Computed values

When Cs3Na6SbAs2O12 (space group I222) is calculated with DFT-PBEsol (remark: doubtful), the hole effective mass (harmonic mean over directions) is 2.128 m_0.

We ran vdW-DF2 on rhombohedral strontium zincate (space group R-3m, No. 166) (+2% biaxial strain in the (10-10) plane) and found that its hole effective mass (harmonic mean over directions) is 1.473 m_0, its E<sub>strain</sub> is 6.454 meV/atom and its average in-plane stress (σ<sub>xx</sub> + σ<sub>yy</sub>)/2 (tensile > 0) is 2.533 GPa.

When monoclinic C<sub>6</sub>H<sub>4</sub>Br<sub>2</sub>O<sub>2</sub>Se (space group Pc, No. 7) is calculated with DFT (LDA) (remark: doubtful), the hole effective mass (harmonic mean over directions) is 5.188 m_0.

When SrMg2Sb2O8 (space group P-3) is calculated with DFT-HSE06 (remark: doubtful), the hole effective mass (harmonic mean over directions) is 6.412 m_0.